Calculated properties

tetragonal ordered Mg0.5Zn0.5La2 [P4/mmm] | r²SCAN | formation energy: -0.13 eV/atom